Computed values

DFT-r2SCAN predicts that an antimony substitutional on arsenic in monoclinic Pd2AsTe in P21/c (1 in every 8 substituted) has a unit-cell edge length a of 8.278 angstrom, a lattice constant b of 6.623 angstrom, a unit cell dimension c of 5.866 angstrom, a ⟨d⟩ from the doped site to its 7 NNs of 2.791 angstrom and a change in cell volume per atom of 1.268 %. DFT-r2SCAN gives Pt substituting for Rh in KRhTe2 in R3m (1 in 7) a unit-cell edge length a of 4.105 angstrom, a unit cell dimension c of 23.39 angstrom, a ⟨d⟩ from the doped site to its 6 NNs of 2.743 angstrom and a change in cell volume per atom of 0.618 %. DFT-r2SCAN predicts that a barium substitutional on cesium in trigonal Cs2CoS2F in P-3m1 (1 in every 8 substituted) has a unit-cell edge length a of 3.774 angstrom, a unit cell dimension c of 10.95 angstrom, a ⟨d⟩ from the doped site to its 3 NNs of 2.650 angstrom and a change in cell volume per atom of 1.785 %. DFT-r2SCAN gives monoclinic HfTi4NbN6 in Pm a unit-cell edge length a of 5.299 angstrom, a lattice constant b of 3.054 angstrom and a unit cell dimension c of 7.478 angstrom. DFT-r2SCAN predicts that an antimony substitutional on phosphorus (next to 4 N) in orthorhombic P4N6O in Pnnm (1 in every 16 substituted) has a unit-cell edge length a of 6.232 angstrom, a lattice constant b of 6.853 angstrom, a unit cell dimension c of 6.885 angstrom, a ⟨d⟩ from the doped site to its 4 NNs of 1.934 angstrom and a change in cell volume per atom of 2.509 %. DFT-r2SCAN gives an aluminum substitutional on magnesium in trigonal MgYZn in P31m (1 in every 9 substituted) a unit-cell edge length a of 7.502 angstrom, a unit cell dimension c of 4.102 angstrom, a ⟨d⟩ from the doped site to its 12 NNs of 3.120 angstrom and a change in cell volume per atom of -1.401 %. DFT-PBEsol predicts that a lithium substitutional on iron (site 1 of 3) in rhombohedral FeGa in R-3m (1 in every 13 substituted) has a unit-cell edge length a of 12.25 angstrom, a unit cell dimension c of 7.561 angstrom, a ⟨d⟩ from the doped site to its 12 NNs of 2.482 angstrom and a change in cell volume per atom of 0.012 %. DFT-r2SCAN predicts that a calcium substitutional on molybdenum in cubic perovskite BaMoO3 in Pm-3m (1 in every 8 substituted) has a unit-cell edge length a of 4.072 angstrom, a ⟨d⟩ from the doped site to its 6 NNs of 2.178 angstrom and a change in cell volume per atom of 2.552 %. DFT-r2SCAN predicts that a chlorine substitutional on sulfur in tetragonal ordered PtS0.5Se0.5 in P-4m2 (1 in every 8 substituted) has a unit-cell edge length a of 3.589 angstrom, a unit cell dimension c of 6.309 angstrom, a ⟨d⟩ from the doped site to its 4 NNs of 2.440 angstrom and a change in cell volume per atom of 1.000 %. DFT-r2SCAN predicts that an indium substitutional on silicon (next to 4 Ge, 5 Si, 3 Ta and 2 Ti) in monoclinic Ti2Ta2Ge3Si5 in C2 (1 in every 10 substituted) has a unit-cell edge length a of 8.747 angstrom, a lattice constant b of 8.494 angstrom, a unit cell dimension c of 4.922 angstrom, a ⟨d⟩ from the doped site to its 14 NNs of 2.937 angstrom and a change in cell volume per atom of 2.777 %. DFT-r2SCAN predicts that F substituting for S (next to 3 Mg and 1 Zn) in Mg2Zn3S5 in Imm2 (1 in 15) has a unit-cell edge length a of 3.842 angstrom, a lattice constant b of 19.53 angstrom, a unit cell dimension c of 5.439 angstrom, a ⟨d⟩ from the doped site to its 4 NNs of 2.324 angstrom and a change in cell volume per atom of -1.761 %. DFT-PBEsol gives orthorhombic Mo4MnB2Si in Fmmm (remark: not the ground state) a unit-cell edge length a of 8.300 angstrom, a lattice constant b of 8.303 angstrom and a unit cell dimension c of 11.01 angstrom. r²SCAN+rVV10 predicts that a sulfur substitutional on selenium (next to 3 Sb) in trigonal Sn2Sb2Se5 in P-3m1 (doped with 2.86% sulfur) has a unit-cell edge length a of 4.108 angstrom, a unit cell dimension c of 16.59 angstrom, a ⟨d⟩ from the doped site to its 3 NNs of 2.677 angstrom and a change in cell volume per atom of -0.303 %. DFT-r2SCAN gives rhombohedral lithium selenoindate in R-3m a unit-cell edge length a of 3.926 angstrom, a unit cell dimension c of 19.50 angstrom, a density of 5.355 g/cc, an average nearest-neighbor distance of 2.776 angstrom and a smallest interatomic separation of 2.764 angstrom. Experimentally, LiInSe2 (orthorhombic, Pna21) has a density of 4.47 g/cm³. DFT-r2SCAN gives tetragonal TiIr2In in P4/mmm a unit-cell edge length a of 2.990 angstrom and a unit cell dimension c of 7.118 angstrom. DFT-HSE06 gives a gold substitutional on palladium in tetragonal La2Pd2O5 in P42/m (1 in every 8 substituted) a unit-cell edge length a of 6.705 angstrom, a unit cell dimension c of 5.637 angstrom, a ⟨d⟩ from the doped site to its 4 NNs of 2.156 angstrom and a change in cell volume per atom of 0.854 %. DFT-HSE06 predicts that Ru substituting for Ca in CaWO4 in I41/a (10% Ru) has a unit-cell edge length a of 5.257 angstrom, a unit cell dimension c of 11.36 angstrom, a ⟨d⟩ from the doped site to its 8 NNs of 2.437 angstrom and a change in cell volume per atom of -0.600 %. DFT-r2SCAN predicts that monoclinic Zr2Nb2C3 in C2/m has a unit-cell edge length a of 10.97 angstrom, a lattice constant b of 3.273 angstrom, a unit cell dimension c of 5.547 angstrom, a density of 6.951 g/cc, an average nearest-neighbor distance of 2.208 angstrom and a lattice angle β of the conventional cell of 104.0 °. DFT-r2SCAN predicts that Re substituting for Cu in stannite Cu2HgSnSe4 in I-42m (1 in 8) has a unit-cell edge length a of 5.871 angstrom, a unit cell dimension c of 11.73 angstrom, a ⟨d⟩ from the doped site to its 4 NNs of 2.372 angstrom and a change in cell volume per atom of 2.349 %. DFT-PBEsol predicts that a scandium substitutional on iron (next to 4 Al and 4 Fe) in D03-ordered triiron aluminide (1 in every 24 substituted) has a unit-cell edge length a of 5.706 angstrom, a ⟨d⟩ from the doped site to its 8 NNs of 2.580 angstrom and a change in cell volume per atom of 2.360 %. DFT-PBEsol gives monoclinic CoPd3Ni4 in Pm a unit-cell edge length a of 6.279 angstrom, a lattice constant b of 2.614 angstrom and a unit cell dimension c of 6.295 angstrom. DFT-r2SCAN gives monoclinic FeAl5 in P21/m a unit-cell edge length a of 3.060 angstrom, a lattice constant b of 8.275 angstrom and a unit cell dimension c of 6.976 angstrom. DFT-r2SCAN gives LiBi in P4/mmm (remark: doubtful: the k-mesh, or the interpolation on it, may be too coarse) a unit-cell edge length a of 3.355 angstrom and a unit cell dimension c of 4.191 angstrom. Measurements on it find a = 3.368, c = 4.256 Å (CuAu (L1_0) type, room-temperature modification, 2-atom tetragonal cell). DFT-r2SCAN predicts that a cobalt substitutional on chromium (next to 1 Cr, 1 Se and 5 Te) in monoclinic Cr5Te6Se2 in C2/m (1 in every 10 substituted) has a unit-cell edge length a of 12.27 angstrom, a lattice constant b of 7.768 angstrom, a unit cell dimension c of 8.955 angstrom, a ⟨d⟩ from the doped site to its 7 NNs of 2.669 angstrom and a change in cell volume per atom of -1.359 %. DFT-r2SCAN gives a gold substitutional on copper (4-fold site) in tetragonal Ca2Cu3NiAs4 in P-4m2 (1 in every 12 substituted) a unit-cell edge length a of 4.197 angstrom, a unit cell dimension c of 9.935 angstrom, a ⟨d⟩ from the doped site to its 4 NNs of 2.575 angstrom and a change in cell volume per atom of 1.256 %. DFT-r2SCAN gives hexagonal SrPdAg4 in P-6m2 a unit-cell edge length a of 5.611 angstrom and a unit cell dimension c of 4.582 angstrom. r²SCAN+rVV10 predicts that an indium substitutional on sulfur (site 1 of 3) in monoclinic hafnium trisulphide in P21/m (doped with 8.33% indium) has a unit-cell edge length a of 4.956 angstrom, a lattice constant b of 3.569 angstrom, a unit cell dimension c of 10.58 angstrom, a ⟨dNN⟩ at the dopant site of 3.042 angstrom and a change in cell volume per atom of 14.21 %. DFT-r2SCAN predicts that a freestanding sheet of HMnCl3 has a unit-cell edge length a of 3.674 angstrom, a lattice constant b of 9.121 angstrom and a vertical distance between the top and bottom atoms of 4.508 angstrom. DFT-r2SCAN predicts that a titanium substitutional on indium in h-yttrium indate (1 in every 6 substituted) has a unit-cell edge length a of 6.265 angstrom, a unit cell dimension c of 12.24 angstrom, a ⟨d⟩ from the doped site to its 5 NNs of 1.924 angstrom and a change in cell volume per atom of -0.971 %. DFT-r2SCAN gives a cadmium substitutional on magnesium (next to 4 Mg and 12 Ni) in rhombohedral Mg3YNi8 in R3m (1 in every 12 substituted) a unit-cell edge length a of 4.833 angstrom, a unit cell dimension c of 23.86 angstrom, a ⟨d⟩ from the doped site to its 16 NNs of 2.850 angstrom and a change in cell volume per atom of 0.211 %. DFT-r2SCAN gives a gallium substitutional on titanium in hexagonal Ti3Se4 in P63/m (doped with 5.56% gallium) a unit-cell edge length a of 9.896 angstrom, a unit cell dimension c of 3.609 angstrom, a ⟨d⟩ from the doped site to its 6 NNs of 2.647 angstrom and a change in cell volume per atom of 0.999 %. DFT-r2SCAN gives Ag substituting for In in La2InBi5 in Cmmm (1 in 4) a unit-cell edge length a of 9.454 angstrom, a lattice constant b of 10.15 angstrom, a unit cell dimension c of 5.101 angstrom, a ⟨d⟩ from the doped site to its 12 NNs of 3.460 angstrom and a change in cell volume per atom of -0.722 %.